Compound, Symmetry, Method, Permittivity at 633 nm (ε1), Permittivity at 633 nm (ε2)
Al7Ag2Gd3, R-3m, r2SCAN, 2.4, 26